Simulation summary

| Compound | Case | Theory | Remark | ⁶⁷Zn NMR quadrupolar coupling parameter C_Q [MHz] |
|---|---|---|---|---|
| a-In–Ga–Zn–O with cation ratio In:Ga:Zn = 1:1:2 | Zn atom (bonded to 5 O; to 4 O without the defect; 2.97 Å from the defect) at an O vacancy (charge +2; the missing O was bonded to 1 In, 1 Ga and 2 Zn; nearest metals Zn at 1.8 Å, In at 2.3 Å, Zn at 2.5 Å, Zn at 3.0 Å and Ga at 3.1 Å) | HSE06 on r²SCAN geometries | such values missed their lab check; a learned potential made the glass; includes a lasting rearrangement of the glass | 25.9 |
| a-In–Ga–Zn–O with cation ratio In:Ga:Zn = 2:1:1 | Zn atom (bonded to 4 O; 3.69 Å from the defect) at interstitial H (charge -1; as H on metal; nearest metals In at 1.7 Å, Zn at 2.3 Å, Ga at 3.0 Å, In at 3.4 Å and In at 3.4 Å) | HSE06 on r²SCAN geometries | such values missed their lab check; a learned potential made the glass; usually not the lowest form at this charge | -25.3 |